{"compound": "BaZnVO4", "space_group": "I4mm", "system": "at 5 GPa", "method": "rev-vdW-DF2", "mean density of states in a window of roughly ±0.2 eV centred on EF [states/eV per atom]": 0.374}
{"compound": "rhombohedral FeCoO₃", "space_group": "R3̄", "method": "DFT (PBE)", "mean density of states in a window of roughly ±0.2 eV centred on EF [states/eV per atom]": 0.808, "spin polarization ratio near the Fermi energy [%]": 4.85, "maximum local spin moment [μ_B]": 3.294}
{"compound": "CsCl-type TiRu", "method": "DFT (PBE)", "mean density of states in a window of roughly ±0.2 eV centred on EF [states/eV per atom]": 0.265, "avg. Fermi velocity vF [10⁵ m/s]": 6.880, "Drude ħω_p (rms average over x, y and z) [eV]": 4.988, "ρ0λ averaged over transport directions [10⁻¹⁶ Ω m²]": 14.39}
{"compound": "tetragonal MnFeNi₂", "space_group": "I4̄m2", "system": "ε_[100] = +0.75%, uniaxial", "method": "DFT (PBEsol)", "remark": "not the ground state; doubtful: the cells may be in different spin or electronic states, so their differences needn't come from the stated change", "mean density of states in a window of roughly ±0.2 eV centred on EF [states/eV per atom]": 0.949, "avg. Fermi velocity vF [10⁵ m/s]": 2.381, "spin polarization ratio near the Fermi energy [%]": -20.73, "maximum local spin moment [μ_B]": 3.035, "strain energy [meV atom⁻¹]": 5.146, "stress along the uniaxial loading direction (positive for tension) [GPa]": 0.169}